Simulation summary

Fe$_{2}$Ni (space group Fd$\bar{3}$m) by PBE => density 8.054 g/cm³, lattice constant a 6.550 Å, shortest distance from Ni to another atom 2.716 Å
Cd$_{5}$HgS$_{3}$Se$_{3}$ (space group Cm) by MACE-MPA-0 (machine-learned potential) => lowest optical phonon at the zone centre (negative if imaginary) 22.82 cm⁻¹
AlBGa$_{4}$N$_{6}$ (space group P3m1) by MACE-MPA-0 (machine-learned potential) => energy of formation -0.59 eV per atom
CdMgSe$_{5}$Zn$_{3}$ (space group R3m), at the lattice parameters of MgCdZn$_{3}$S$_{5}$ by RPBE => mean electron mass 0.15 electron masses
Br$_{4}$MgZn (space group Cmmm) by RPBE => calculated band gap 2.36 eV
GePt$_{2}$SiTi$_{2}$ (space group P$\bar{4}$m2) by PET-OMat-S (machine-learned potential) => volume 17.5 Å³ per atom
AuFeV2O7 (space group C2) by PBE (remark: doubtful) => hole mass (harmonic mean over directions) 2.003 m_e
Bi2TiAlO6 (space group P4/mmm) by PBE => energy of formation -1.99 eV per atom